We ran DD-RSH-CAM+SOC on MgZn<sub>2</sub>SSe<sub>2</sub> (space group #71) and found that its calculated energy band gap is 1.2 eV.
We ran PET-OMat-S (machine-learned potential) on Mn<sub>3</sub>Pt<sub>2</sub> (space group #123) (+1% uniaxial strain along [100]) (remark: not the ground state; without LO-TO splitting) and found that its highest phonon wavenumber at q = 0 (without LO–TO splitting) is 254 cm-1.